DFT-r2SCAN run on Sc3GaO6 (space group R-3) finished: crystal density = 4.39 g/cm^3, E_compound − E_competing phases = 11 meV per atom, cohesion energy = 6.60 eV atom⁻¹